Calculated properties

| crystal | symmetry | functional | magnetic moment per atom [μB/atom] |
|---|---|---|---|
| K₂Ge₂O₅ | Cc | r2SCAN+rVV10 | 0.00 |
| Na2PtF6 | P321 | r2SCAN meta-GGA | 0.00 |